Formula	Space group	Method	Result
Sr3In2P4	Pnnm	r2SCAN+rVV10	mean force-constant self-term for Sr 78 N/m; mean force-constant self-term for In 123 N/m; mean force-constant self-term for P 111 N/m
NdFe3(BO3)4	R32	r2SCAN+U	mean force-constant self-term for Nd 205 N/m; mean force-constant self-term for Fe 253 N/m; mean force-constant self-term for B 603 N/m; mean force-constant self-term for O 330 N/m
Tl3VSe4	I-43m	r2SCAN+rVV10	mean force-constant self-term for Tl 27 N/m; mean force-constant self-term for V 330 N/m; mean force-constant self-term for Se 97 N/m
In2SiTe	I-42d	r2SCAN+rVV10	mean force-constant self-term for In 112 N/m; mean force-constant self-term for Si 162 N/m; mean force-constant self-term for Te 92 N/m
MgTa2O6	Pmn21	DFT-r2SCAN	mean force-constant self-term for Mg 126 N/m; mean force-constant self-term for Ta 496 N/m; mean force-constant self-term for O 234 N/m
ZnIn2Te2Se2	P1	r2SCAN+rVV10	mean force-constant self-term for Zn 87 N/m; mean force-constant self-term for In 128 N/m; mean force-constant self-term for Te 108 N/m; mean force-constant self-term for Se 112 N/m
BeAs2	C2/c	DFT-r2SCAN	mean force-constant self-term for Be 141 N/m; mean force-constant self-term for As 188 N/m
RbHo2Cu3S5	Cmcm	DFT-r2SCAN	mean force-constant self-term for Rb 37 N/m; mean force-constant self-term for Ho 142 N/m; mean force-constant self-term for Cu 49 N/m; mean force-constant self-term for S 122 N/m
Sr2CuO2Br2	I4/mmm	r2SCAN+rVV10	mean force-constant self-term for Sr 109 N/m; mean force-constant self-term for Cu 184 N/m; mean force-constant self-term for O 129 N/m; mean force-constant self-term for Br 58 N/m
HfGe2O6	C2/c	DFT-r2SCAN	mean force-constant self-term for Hf 423 N/m; mean force-constant self-term for Ge 598 N/m; mean force-constant self-term for O 289 N/m
Fe2Pt2O7	Fd-3m	r2SCAN+U	mean force-constant self-term for Fe 120 N/m; mean force-constant self-term for Pt 754 N/m; mean force-constant self-term for O 267 N/m
BaCdS2	Pnma	r2SCAN+rVV10	mean force-constant self-term for Ba 75 N/m; mean force-constant self-term for Cd 83 N/m; mean force-constant self-term for S 88 N/m
CaPdAsO6	P312	DFT-r2SCAN	mean force-constant self-term for Ca 96 N/m; mean force-constant self-term for Pd 628 N/m; mean force-constant self-term for As 370 N/m; mean force-constant self-term for O 227 N/m
AgPtAsO6	P-31c	DFT-r2SCAN	mean force-constant self-term for Ag 146 N/m; mean force-constant self-term for Pt 711 N/m; mean force-constant self-term for As 403 N/m; mean force-constant self-term for O 231 N/m
Gd2Hf2O5S2	I4/mmm	DFT-r2SCAN	mean force-constant self-term for Gd 150 N/m; mean force-constant self-term for Hf 434 N/m; mean force-constant self-term for O 210 N/m; mean force-constant self-term for S 113 N/m
Tl2TcF6	P-3m1	DFT-r2SCAN	mean force-constant self-term for Tl 27 N/m; mean force-constant self-term for Tc 635 N/m; mean force-constant self-term for F 117 N/m